Simulation summary

monoclinic InGa2Al3As2P4 (space group Cm) was studied in DFT-LDA (remark: doubtful: it includes the strain energy of another functional's geometry), where its formation energy referenced to the Cm phases of InGa2Al3As6 and InGa2Al3P6 equals 1.427 meV per atom.